[r²SCAN] InGaZnO4 in the amorphous state, Ga atom (bonded to 4 O; 3.61 Å from the defect) at an O vacancy (charge 0; the missing O was bonded to 2 In, 1 Ga and 1 Zn; nearest metals In at 1.9 Å, Zn at 2.0 Å, Ga at 2.0 Å, In at 2.1 Å and Zn at 3.3 Å) (remark: not checked against measurements; a learned potential made the glass; with the core hole its sign may differ): initial-state chemical shift of the Ga 1s binding energy from its mean in the defect-free film = -0.16 eV, initial-state Ga 1s core-level shift (CLS) from the same atom's binding energy in the pristine structure = -0.04 eV